Computed values

r2SCAN ΔSCF gives the metal atom (of those within 4 Å) whose 1s level changes most at an O vacancy (charge +2) in InGaZnO4 in a low-density amorphous state at 5.24 g/cm³ (remark: not checked against measurements; a learned potential made the glass; without the cell's charged background, about 0.2 eV higher per unit of positive charge; some sites include a lasting rearrangement of the glass) a mean Ga 2p core-level binding-energy shift over 7 Ga sites (relative to the Ga mean in the defect-free film) of 0.62 eV, a Ga 2p CLS (min. of 7 Ga sites, site BE minus average Ga BE in the defect-free film) of -0.56 eV and a Ga 2p chemical shift with respect to the average Ga 2p binding energy in the defect-free film, highest of 7 sites where that atom is gallium of 1.62 eV.